Calculations on Al2 As1 Sb1 (space group R3m) with PBEsol yield a wavenumber of the lowest-lying optical phonon at the Brillouin zone centre (negative if imaginary) of 42.05 cm⁻¹.
Calculations on Co2 Ga1 Hf1 (space group P4/mmm) (-3% biaxial strain in the (001) plane) with HSE06 yield a wavenumber of the lowest-lying optical phonon at the Brillouin zone centre (negative if imaginary) of 107.6 cm⁻¹.
Calculations on Li1 Mg1 Rb1 Te2 (space group I-4m2) with PBEsol yield a wavenumber of the lowest-lying optical phonon at the Brillouin zone centre (negative if imaginary) of 51.40 cm⁻¹, a ⟨ε_∞⟩ of 5.070, a κ_l,avg (300 K) of 1.018 W m-1 K-1, a phonon thermal conductivity perpendicular to the c-axis at 300 K of 1.254 W m-1 K-1, a κ_L along the c axis at 300 K of 0.546 W m-1 K-1 and a direction-averaged lattice contribution to the thermal conductivity at 300 K with every element isotopically pure of 1.046 W m-1 K-1.
Calculations on C1 Ge1 Si1 (space group P3m1) (at 12 GPa) with GFN1-xTB (tight binding) yield a wavenumber of the lowest-lying optical phonon at the Brillouin zone centre (negative if imaginary) of -52.69 cm⁻¹.
With r²SCAN, we obtain for Cu2 Hg1 Se1 Si1 Te3 (space group Cm) a wavenumber of the lowest-lying optical phonon at the Brillouin zone centre (negative if imaginary) of 31.45 cm⁻¹.
With PBEsol, we obtain for C1 Si1 W2 (space group Pmn21) a wavenumber of the lowest-lying optical phonon at the Brillouin zone centre (negative if imaginary) of 83.94 cm⁻¹.
Calculations on Al4 Ir5 Zn1 (space group P4/mmm) with PET-MAD-S 1.6 (machine-learned potential) yield a wavenumber of the lowest-lying optical phonon at the Brillouin zone centre (negative if imaginary) of 62.39 cm⁻¹.
With PBEsol, we obtain for CsCdAs (space group C2/m) a wavenumber of the lowest-lying optical phonon at the Brillouin zone centre (negative if imaginary) of 26.21 cm⁻¹.
With HSE06, we obtain for Ba1 Cu1 Ga1 (space group P-6m2) (on the lattice of BaPdGa) a wavenumber of the lowest-lying optical phonon at the Brillouin zone centre (negative if imaginary) of 84.27 cm⁻¹.
Calculations on LiTaS3 (space group R3c) with PBEsol yield a wavenumber of the lowest-lying optical phonon at the Brillouin zone centre (negative if imaginary) of -42.98 cm⁻¹.
With PBEsol, we obtain for Co1 In2 (space group P4/mmm) a wavenumber of the lowest-lying optical phonon at the Brillouin zone centre (negative if imaginary) of 81.77 cm⁻¹.
Calculations on Mg2 Se1 Te1 (space group P3m1) (at 3 GPa) with PET-OMAD-S (machine-learned potential) yield a wavenumber of the lowest-lying optical phonon at the Brillouin zone centre (negative if imaginary) of 34.95 cm⁻¹, a κ_l,avg (300 K) of 3.540 W m-1 K-1, a phonon thermal conductivity perpendicular to the c-axis at 300 K of 3.598 W m-1 K-1, a κ_L along the c axis at 300 K of 3.425 W m-1 K-1 and a direction-averaged lattice contribution to the thermal conductivity at 300 K with every element isotopically pure of 3.606 W m-1 K-1.
With r²SCAN, we obtain for Cd1 Mg5 O6 (space group P-3m1) a wavenumber of the lowest-lying optical phonon at the Brillouin zone centre (negative if imaginary) of 88.92 cm⁻¹, a κ_l,avg (300 K) of 13.64 W m-1 K-1, a phonon thermal conductivity perpendicular to the c-axis at 300 K of 16.82 W m-1 K-1, a κ_L along the c axis at 300 K of 7.295 W m-1 K-1 and a direction-averaged lattice contribution to the thermal conductivity at 300 K with every element isotopically pure of 14.42 W m-1 K-1.
With BEEF-vdW, we obtain for CdI2-type silicon disulfide (+3% biaxial strain in the (0001) plane) a wavenumber of the lowest-lying optical phonon at the Brillouin zone centre (negative if imaginary) of 221.1 cm⁻¹.
With PBEsol, we obtain for Cd1 Hf1 Sc4 (space group P4/mmm) a wavenumber of the lowest-lying optical phonon at the Brillouin zone centre (negative if imaginary) of 56.75 cm⁻¹, a phonon contribution to the basal-plane electrical resistivity at 300 K of 60.56 μΩ-cm, a c-axis resistivity due to electron-phonon scattering at 300 K of 149.4 μΩ-cm, an electron-phonon mass enhancement parameter λ of 0.570 and an electronic MFP λ_e (T = 300 K) of 2.101 nm.
Calculations on Pt2 S2 Se4 Ta1 (space group P3m1) with r2SCAN+rVV10 yield a wavenumber of the lowest-lying optical phonon at the Brillouin zone centre (negative if imaginary) of 18.74 cm⁻¹.